Crystal, Space group, Functional, Remark, Formation energy [eV per atom], measured
Cu3Sn, P63/mmc, WC, doubtful: it includes the strain energy of another functional's geometry, 0.02, "Cu3Sn (ε): formation enthalpy -30 kJ/mol, or -0.0777 eV/atom"
MnCaSi, P4/nmm, MACE-MPA-0 (machine-learned potential), -, -0.39, -
Y2TaNbO8, P2, PBE, -, -3.25, -
MoW3Te8, Pm, MS2, doubtful: it includes the strain energy of another functional's geometry, -0.17, -
Sc2YLaO6, R3, RPBE, doubtful: it includes the strain energy of another functional's geometry, -3.22, -
ordered PtGe0.5Si0.5, Pmn21, PBE, -, -0.56, -
ordered W1.5Mo0.5CrN3, R3, r2SCAN, -, -0.36, -
IrCo2Ni2Al5, R3m, PBE, doubtful: it includes the strain energy of another functional's geometry, -0.64, -